Calculated properties

r2SCAN+rVV10 gives the SeTe3Ti2 (001) surface (Pm, no. 6) (2 Te termination above 2 Ti) a work function of 5.04 eV.
r2SCAN+rVV10 gives perovskite barium zirconium trisulfide a volume of 24.9 Å³/atom.
r2SCAN meta-GGA predicts that a single phosphorus impurity atom in 3R-calcium disilicide (remark: it replaces Si; with a chemical potential of -0.07 eV for the replaced atom) has a heat of solution from its element of -0.33 eV.
HSE06 hybrid DFT predicts that a La–Cl defect pair (La_Zr–Cl_O) in baddeleyite (zirconium(IV) oxide) (remark: the host may rearrange around Cl_O(+3); the host may rearrange around La_Zr(+2)) has a binding energy (positive if they attract) (Fermi level at the host's own trapped hole's level) of 0.80 eV.
r2SCAN meta-GGA predicts that the (0001) surface of Sc4RuCu2Ga (R-3m) (ending in Cu over Sc) has a work function of 3.65 eV.
r2SCAN+rVV10 with HSE06 band edges predicts that S-site N in AsGeS (Pnna, no. 52) (Δμ at the growth limit of lowest defect ΔHf) has a formation energy with Fermi level at valence band top (charge 0) of 2.97 eV and a formation energy with Fermi level at valence band top (charge -1) of 3.86 eV.
r2SCAN with HSE06 band edges predicts that a Ca-site vacancy in pectolite (Ca2HNaO9Si3) (most favourable growth environment for this defect, position 2i, (x, y, z) = (0.36, 0.42, 0.15)) has a formation energy with Fermi level at valence band top (charge -1) of 5.34 eV and a formation energy with Fermi level at valence band top (charge -2) of 8.29 eV.
r2SCAN meta-GGA gives the Heusler MgNi2Sn (100) surface (MgSn termination above 2 Ni) a work function of 3.84 eV.
r2SCAN meta-GGA predicts that a dilute As solute in AuCu3-type YTl3 (Pm-3m) (remark: it replaces Tl) has a heat of solution at saturation of 1.84 eV and a change of volume of -1.3 Å³ per solute atom.
r2SCAN meta-GGA gives vacancy-mediated S self-diffusion in rocksalt strontium monosulfide (charge state +2) (remark: not checked against measurements) a migration barrier (one hop, over the shortest distance, 4.27 Å) of 1.83 eV.
r2SCAN+U predicts that the (100) surface of LaCrO3 (Pnma) (ending in 2 O over La) has a filled surface states above valence top of 0.20 eV, an empty surface states below conduction bottom of 0.59 eV and a tensile surface stress averaged over directions of 0.7 N/m.
r2SCAN meta-GGA predicts that a self-localized electron in Ag2InO4Sc (P-3m1, no. 164) (remark: no self-trapped carrier was found) has a trapping energy of 0.00 eV.
r2SCAN with HSE06 band edges gives O-site F in BaIn2O4 (P21/c, no. 14) (4e (0.09, 0.69, 0.45), under optimal growth conditions for forming this defect) a formation energy with Fermi level at valence band top (charge +1) of -1.96 eV and a formation energy with Fermi level at valence band top (charge 0) of 0.73 eV.
r2SCAN meta-GGA gives the PtSnTe (110) surface (P213, no. 198) (Pt2SnTe termination above 2 Sn, from the bulk band edges) an ionization potential of 4.60 eV.
HSE06 hybrid DFT predicts that Sb-site Sn in Br2LaS2Sb (P21/c, no. 14) (4e (0.23, 0.66, 0.95)) has a transition level above valence band (+1/-1) of 1.05 eV and a transition level below conduction band (+1/-1) of 1.93 eV.
RPA+ on HSE06's orbitals gives the Si–vacancy pair moving on the Al sublattice in corundum aluminum(III) oxide (charge state -2) (remark: this method missed its lab check) a migration barrier (within the (0 0 1) plane) of 2.46 eV.
HSE06 hybrid DFT predicts that interstitial H in Nd2O5S2Ti2 (I4/mmm, no. 139) (remark: 4f levels left out) has a transition level above valence band (+1/0) of 2.03 eV and a transition level below conduction band (+1/0) of 0.00 eV.
r2SCAN with HSE06 band edges predicts that an O-site vacancy in Hf7O16Ti (P1, no. 1) (1a site (0.36, 0.12, 0.3), most favorable growth conditions for the defect) (remark: further charges may be stable) has a formation energy with Fermi level at valence band top (charge +2) of -5.07 eV, a formation energy with Fermi level at valence band top (charge +1) of -1.55 eV and a formation energy with Fermi level at valence band top (charge 0) of 2.10 eV.
HSE06 hybrid DFT gives O-site F in Ca2LaNbO6 (Pc, no. 7) (Wyckoff position 2a (0.97, 0.47, 0.81)) (remark: further charges may be stable) a transition level above valence band (+1/0) of 4.43 eV and a transition level below conduction band (+1/0) of 0.67 eV.
r2SCAN+rVV10 gives Nb2PtS4Se2 (C2/m, no. 12) an exfoliation energy of 23.1 meV/Å², an exfoliation energy of 78 meV/atom, a layer states at Fermi level of 0.14 per eV per atom, a layer work function of 5.42 eV and a layer thickness between outermost nuclei of 3.54 Å.
HSE06 hybrid DFT predicts that In on Cd's site in Hg2CdZnS4 (I-42m) has a transition level above valence band (+1/0) of 1.37 eV and a transition level below conduction band (+1/0) of 0.00 eV.
r2SCAN meta-GGA gives the elemental rhodium (100) surface (Fm-3m, no. 225) (Rh termination above Rh) a tensile surface stress averaged over directions of 2.7 N/m.
r2SCAN with HSE06 band edges predicts that interstitial O in PrBO3 (Pnma) (in the growth that favours it most) (remark: further charges may be stable) has a formation energy with Fermi level at valence band top (charge +1) of 1.92 eV, a formation energy with Fermi level at valence band top (charge 0) of 2.87 eV, a formation energy with Fermi level at valence band top (charge -1) of 5.56 eV and a formation energy with Fermi level at valence band top (charge -2) of 7.59 eV.
r2SCAN meta-GGA gives the CuMgP (210) surface (Pnma, no. 62) (P termination above Mg, from the bulk band edges) an ionization potential of 4.02 eV.
r2SCAN with HSE06 band edges gives Al on Zn's site in 4H-ZnS (P63mc) (site 2a at 0 0 0, in the growth that favours it most) a formation energy with Fermi level in mid gap of -0.29 eV.
r2SCAN with HSE06 band edges gives Se-site N in defect chalcopyrite zinc aluminum selenide a unpaired electrons (charge +1) of 0.00, a unpaired electrons (charge 0) of 1 and a unpaired electrons (charge -1) of 0.00.
HSE06 hybrid DFT predicts that a Mg–C defect pair (Mg_B–C_N) in hexagonal boron nitride (remark: C_N–Mg_B(-1) has rearranged away from the named sites) has a binding energy (positive if they attract) (C_N(0) + Mg_B(-1) → C_N–Mg_B(-1)) of 0.67 eV.
r2SCAN with HSE06 band edges gives antisite Sc on the Ba sublattice in Ba2FO3Sc (I4mm, no. 107) (2a site (0, 0, 0.28), most favorable growth conditions for the defect) a formation energy with Fermi level at valence band top (charge +1) of -1.77 eV, a formation energy with Fermi level at valence band top (charge 0) of 2.38 eV, a formation energy with Fermi level at valence band top (charge -1) of 7.96 eV, a formation energy with Fermi level at valence band top (charge -2) of 13.10 eV and a formation energy with Fermi level at valence band top (charge -3) of 18.46 eV.
r2SCAN with HSE06 band edges predicts that interstitial O in HoAsO4 (I41/amd) (in the growth that favours it most) has a formation energy with Fermi level at valence band top (charge +2) of 1.55 eV, a formation energy with Fermi level at valence band top (charge +1) of 1.88 eV, a formation energy with Fermi level at valence band top (charge 0) of 3.28 eV, a formation energy with Fermi level at valence band top (charge -1) of 6.38 eV and a formation energy with Fermi level at valence band top (charge -2) of 9.82 eV.
r2SCAN+U gives the Ca2O3V (10-10) surface (P-3m1, no. 164) (CaO termination above VO) an outer atoms move out from slab middle (O) of -0.35 Å and an outer atoms move out from slab middle (Ca) of -0.04 Å.
r2SCAN+U gives the (10-14) surface of MgNi4O8 (R-3m) (ending in half a plane of Ni over 2 O, from the bulk band edges) an electron affinity of 5.53 eV.
r2SCAN meta-GGA gives a neutral O-site vacancy in GdO2 (C2/m, no. 12) (4i site at (0.42, 0, 0.57), O-rich conditions) a formation energy of 0.64 eV.